{"compound": "low-density a-InGaZnO₄ (ρ = 5.24 g/cm³)", "system": "In atom (bonded to 5 O; 2.64 Å from the defect) at interstitial H (charge -1; as a hydroxyl; nearest metals In at 2.6 Å, In at 2.6 Å, Ga at 2.7 Å, Ga at 2.8 Å and In at 2.8 Å)", "method": "HSE06 on r²SCAN geometries", "remark": "such values missed their lab check, which had only other elements; a learned potential made the glass; metals trap two of the electrons, and in HSE06 such forms are almost never as stable as charge +1", "C_Q(¹¹⁵In) [MHz]": 259}